Computed values

Within DD-PBE0 on HSE06 geometries, a vacant silicon site (Va_{Si}) in zinc-blende Si0.5Ge0.5 (an ordered alloy, charge -3, spin 1/2, about C2v symmetry, nucleus: Si with 4 Ge at 2.40 to 2.43 Å, 2.43 Å from the atom with the most spin, mean of 4 alike) (remark: the isotropic part lacks core polarization) is found to have an isotropic ²⁹Si hyperfine coupling a of -5.71 MHz and an axial ²⁹Si hyperfine coupling b (A∥ = a + 2b) of -1.56 MHz.

Within r2SCAN on HSE06 geometries, the aluminum–cobalt complex (Al_{Si}–Co_{i}) in diamond cubic elemental silicon (space group Fd-3m) (charge 0, spin 1, about C3v symmetry, nucleus: Si with 4 Si at 2.36 to 2.39 Å and 1 Co at 2.77 Å, 2.77 Å from the atom with the most spin, mean of 3 alike) (remark: the isotropic part lacks core polarization) is found to have an isotropic ²⁹Si hyperfine coupling a of -9.78 MHz and an axial ²⁹Si hyperfine coupling b (A∥ = a + 2b) of -0.99 MHz.

Within DFT-HSE06, antisite nitrogen on the silicon sublattice (N_{Si}) in beta-trisilicon tetranitride (space group P63/m) (charge 0, spin 1/2, about C1 symmetry, nucleus: Si with 4 N at 1.71 to 1.77 Å, 2.63 Å from the atom with the most spin) (remark: the isotropic part lacks core polarization) is found to have an isotropic ²⁹Si hyperfine coupling a of -30.5 MHz and an axial ²⁹Si hyperfine coupling b (A∥ = a + 2b) of -2.47 MHz.

Within DD-PBE0 on HSE06 geometries, the chlorine–hydrogen complex (Cl_{C}–H_{i}) in 4H-carborundum (4H polytype, charge +1, spin 1/2, on the quasi-cubic site of C, about C1 symmetry, nucleus: Si with 4 C at 1.89 to 1.90 Å and 1 Si at 2.61 Å, 2.61 Å from the atom with the most spin) (remark: the isotropic part lacks core polarization) is found to have an isotropic ²⁹Si hyperfine coupling a of -28.1 MHz and an axial ²⁹Si hyperfine coupling b (A∥ = a + 2b) of -2.21 MHz.